DFT results

PBE0-D3(BJ) gives gaseous Cr(CO)5(thf) (thf: tetrahydrofuran) a shortest Cr-C distance (centre to ligand) of 1.827 Å, a longest Cr-C distance (centre to ligand) of 1.885 Å, a Cr-O distance (centre to ligand) of 2.174 Å, an intrinsic atomic orbital charge on the central Cr of 0.37 e and a Bader charge on the central Cr of 1.20 e.